We ran DFT (PBEsol) on hexagonal Mg3BN3 (uniaxial strain ∥ [1-100]: +3%, transverse dimensions constant) (remark: doubtful) and found that its static dielectric constant κ is 9.7.

When As1 Au1 Si1 (R3m, No. 160) (+1.5% uniaxial deformation along [11-20]) is calculated with r2SCAN meta-GGA, the static dielectric constant κ is 11.7.

We ran r2SCAN meta-GGA on Ag1 Cs1 O2 (C2/c, No. 15) (with the lattice vectors of RbAgO2) and found that its static dielectric constant κ is 6.2.

We ran SG4 on Ge1 O4 Ti1 (I-4m2, No. 119) ((110) in-plane biaxial strain of -3.6%) and found that its static dielectric constant κ is 17.4.

When Cs1 Rb3 S2 (P-4m2, No. 115) is calculated with DFT (PBEsol), the static dielectric constant κ is 6.6.

When Al3GaO6 (Pc) is calculated with r2SCAN meta-GGA, the static dielectric constant κ is 12.8.

When Cd2 Hf1 O6 Sn1 (R3, No. 146) ((0001) in-plane biaxial strain of -3%) is calculated with r2SCAN meta-GGA, the static dielectric constant κ is 16.3.

When F6 Sr1 Te1 (Fm-3m, No. 225) is calculated with DFT (PBEsol), the static dielectric constant κ is 5.7.

We ran r2SCAN+D3(BJ)-ATM on Ge1 Mg4 O8 Si1 (F-43m, No. 216) and found that its static dielectric constant κ is 7.8.

When Rb1 Rh1 Se2 (R-3m, No. 166) is calculated with DFT (PBEsol) (remark: doubtful), the static dielectric constant κ is 14.8.

We ran r2SCAN meta-GGA on Cs2 Nb1 O4 Rb1 (I-42m, No. 121) and found that its static dielectric constant κ is 6.4.

We ran r2SCAN+D3(BJ)-ATM on Bi4 O7 (P-1, No. 2) and found that its static dielectric constant κ is 34.4.